compound  space group  method  remark  highest zone-center phonon [cm-1]
monoclinic Ta2MoGe2Si4  C2, monoclinic  PET-OMat-S (machine-learned potential)  without LO-TO splitting  402